According to SevenNet-0 (machine-learned potential), Ba<sub>2</sub>SrTi<sub>3</sub>O<sub>9</sub> (space group Cm, #8) has an energy of formation of -3.2 eV/atom.

According to r2SCAN meta-GGA, FeRh<sub>2</sub>Ga<sub>3</sub> (space group P4/mmm, #123) (on the lattice of FeRh2Al3) has an elastic constant C33 of 360.9 GPa, an elastic constant C44 of 114.0 GPa, a Poisson's ratio (Hill average) of 0.300, a longitudinal speed of sound in a polycrystal of 6.034 km/s, a transverse speed of sound in a polycrystal of 3.227 km/s and an elastic Debye temperature of 461.2 K.